DFT results

Q: What does DFT-PBE give for a 2D form of SnTiS$_{4}$ (-1.5% equibiaxial in-plane strain) (remark: doubtful)?
A: The E$_{vac}$ − E$_{F}$ is 6.3 eV.

Q: What does DFT-PBEsol give for a 2D form of WNbS$_{2}$Se$_{2}$ (+4.5% equibiaxial in-plane strain) (remark: doubtful)?
A: The E$_{vac}$ − E$_{F}$ is 5.9 eV.

Q: What does DFT-PBEsol give for a 2D form of TiOCl (titanium(III) oxide chloride) (in the unit cell of VOCl)?
A: The E$_{vac}$ − E$_{F}$ is 5.2 eV.

Q: What does DFT (LDA) give for a 2D form of Y$_{2}$C$_{2}$IBr (remark: doubtful)?
A: The E$_{vac}$ − E$_{F}$ is 4.8 eV.

Task: estimate the DFT (LDA) result for a 2D form of NbBiSe$_{4}$ (+0.75% in-plane uniaxial strain perpendicular to the shortest lattice vector).
Answer: E$_{vac}$ − E$_{F}$ 5.8 eV

Task: estimate the DFT-PBE result for a 2D form of NbSSe (remark: doubtful).
Answer: E$_{vac}$ − E$_{F}$ 5.9 eV

Q: What does DFT-PBE give for a 2D form of WTaTe$_{4}$?
A: The E$_{vac}$ − E$_{F}$ is 4.9 eV.

Task: estimate the DFT-PBEsol result for a 2D form of MoReO$_{6}$ (remark: doubtful).
Answer: E$_{vac}$ − E$_{F}$ 6.5 eV

Task: estimate the RPBE+SOC result for a 2D form of PtTaS$_{4}$ (+4.5% equibiaxial in-plane strain).
Answer: E$_{vac}$ − E$_{F}$ 5.3 eV

Q: What does DFT-PBEsol give for a 2D form of WTaS$_{4}$?
A: The E$_{vac}$ − E$_{F}$ is 5.9 eV.

Q: What does DFT-HSE06 give for a 2D form of TiSe$_{2}$ (titanium(IV) selenide) (remark: doubtful: this k-mesh is coarse for a metal)?
A: The E$_{vac}$ − E$_{F}$ is 5.1 eV.

Q: What does HSEsol give for a sheet of HfSnSe4 (+0.5% biaxial strain in its plane)?
A: The E$_{vac}$ − E$_{F}$ is 6.3 eV.

Task: estimate the DFT-PBE result for a sheet of CoMoS2Se2 (+1.5% uniaxial strain in its plane, at right angles to a shortest lattice vector).
Answer: E$_{vac}$ − E$_{F}$ 4.9 eV

Task: estimate the PBE+SOC result for a 2D form of WTaS$_{2}$Se$_{2}$ (remark: doubtful).
Answer: E$_{vac}$ − E$_{F}$ 5.5 eV

Task: estimate the DFT-PBE result for a 2D form of PtSnZr$_{2}$Te$_{8}$.
Answer: E$_{vac}$ − E$_{F}$ 4.9 eV

Q: What does revPBE give for a sheet of NbMoS2Se2 (remark: doubtful)?
A: The E$_{vac}$ − E$_{F}$ is 5.5 eV.